| compound | case | theory | remark | mean shift in Ga 2p core-electron binding energy (ΔCEBE) across 4 sites where the atom is gallium, measured from that element's average in the defect-free film [eV] | Ga 2p XPS binding-energy shift from the element's average in the defect-free film (lowest of 4 sites occupied by Ga) [eV] | highest Ga 2p core-level shift among 4 Ga sites, relative to the mean Ga 2p binding energy of the defect-free film [eV] |
|---|---|---|---|---|---|---|
| a-In-Ga-O (cation ratio In:Ga = 2:1) | metal atom (of those within 4 Å) whose 1s level changes most at an O vacancy (charge +2) | HSE06 ΔSCF on r2SCAN geometries | not checked against measurements; a learned potential made the glass; without the cell's charged background, about 0.2 eV higher per unit of positive charge; some sites aren't minima in HSE06; some sites include a lasting rearrangement of the glass | 0.34 | -0.16 | 0.70 |